DFT results

C10H13ClN6O3 (P-1) by r2SCAN+rVV10 => N 2p orbital occupancy per atom 3.6, centroid of the occupied N 2p PDOS (E_VBM = 0) -5.42 eV, Cl 3p orbital occupancy per atom 5.7, centroid of the occupied Cl 3p PDOS (E_VBM = 0) -1.97 eV
SrCaSn2Cl8 (P-1) by r2SCAN+rVV10 => Sn 5s orbital occupancy per atom 1.9, centroid of the occupied Sn 5s PDOS (E_VBM = 0) -4.18 eV, Sn 5p orbital occupancy per atom 1.3, Cl 3p orbital occupancy per atom 5.6, centroid of the occupied Cl 3p PDOS (E_VBM = 0) -2.32 eV
Fe₅Mn₃TaHf₃ (P3m1) by r2SCAN meta-GGA => Hf 5d orbital occupancy per atom 3.2, occupied Hf 5d band center relative to the Fermi level -2.21 eV, Ta 5d orbital occupancy per atom 4.0, occupied Ta 5d band center relative to the Fermi level -2.27 eV, Mn 3d orbital occupancy per atom 5.9, occupied Mn 3d band center relative to the Fermi level -1.77 eV
Ni₂La₂Ge (C2/c) by r2SCAN meta-GGA => Ge 4s orbital occupancy per atom 1.4, occupied Ge 4s band center relative to the Fermi level -8.80 eV, Ge 4p orbital occupancy per atom 3.0, occupied Ge 4p band center relative to the Fermi level -2.70 eV
Al₂Ga₃Zn₂ (Immm) by r2SCAN meta-GGA => Zn 3d orbital occupancy per atom 9.9, occupied Zn 3d band center relative to the Fermi level -7.77 eV, Ga 4s orbital occupancy per atom 1.2, occupied Ga 4s band center relative to the Fermi level -6.24 eV, Ga 4p orbital occupancy per atom 2.4, occupied Ga 4p band center relative to the Fermi level -4.00 eV
In₂PdTi (Cmcm) by r2SCAN meta-GGA => In 5p orbital occupancy per atom 2.3, occupied In 5p band center relative to the Fermi level -3.22 eV
Au3InSb2 (I4/mmm) by r2SCAN meta-GGA => Au 5d orbital occupancy per atom 9.6, occupied Au 5d band center relative to the Fermi level -4.72 eV, In 5s orbital occupancy per atom 1.5, occupied In 5s band center relative to the Fermi level -4.96 eV, In 5p orbital occupancy per atom 1.8, occupied In 5p band center relative to the Fermi level -3.74 eV
PtSc₄Ge₃ (Pmm2) by r2SCAN meta-GGA => Sc 3d orbital occupancy per atom 1.8, occupied Sc 3d band center relative to the Fermi level -1.98 eV, Pt 5d orbital occupancy per atom 9.0, occupied Pt 5d band center relative to the Fermi level -3.76 eV, Ge 4s orbital occupancy per atom 1.4, occupied Ge 4s band center relative to the Fermi level -8.89 eV
C₁₉H₁₂CoN₄O₄ (Cc) by r2SCAN+rVV10 => Co 3d orbital occupancy per atom 7.2, centroid of the occupied Co 3d PDOS (E_VBM = 0) -2.04 eV, C 2p orbital occupancy per atom 2.5, centroid of the occupied C 2p PDOS (E_VBM = 0) -5.81 eV, O 2p orbital occupancy per atom 4.7, centroid of the occupied O 2p PDOS (E_VBM = 0) -4.01 eV
VO₂F (Pbcm) by r2SCAN+rVV10 => V 3d orbital occupancy per atom 2.9, centroid of the occupied V 3d PDOS (E_VBM = 0) -2.97 eV, O 2p orbital occupancy per atom 4.6, centroid of the occupied O 2p PDOS (E_VBM = 0) -1.79 eV, F 2p orbital occupancy per atom 5.5, centroid of the occupied F 2p PDOS (E_VBM = 0) -3.01 eV
Na₁₀O₃Cl₄ (I4/mmm) by r2SCAN meta-GGA => O 2p orbital occupancy per atom 5.4, centroid of the occupied O 2p PDOS (E_VBM = 0) -0.28 eV, Cl 3p orbital occupancy per atom 5.7, centroid of the occupied Cl 3p PDOS (E_VBM = 0) -3.43 eV
As₂Te₂S (P1̄) by r2SCAN+rVV10 => Te 5p orbital occupancy per atom 4.1, centroid of the occupied Te 5p PDOS (E_VBM = 0) -2.38 eV, S 3p orbital occupancy per atom 4.4, centroid of the occupied S 3p PDOS (E_VBM = 0) -3.27 eV